Formula	Space group	System	Method	Result
monoclinic Ti5O7	C2/m	(20-3) slab	r2SCAN meta-GGA	work function Φ 2.5 eV
SbTeI	P3m1	-	r²SCAN+rVV10	bulk modulus B 22 GPa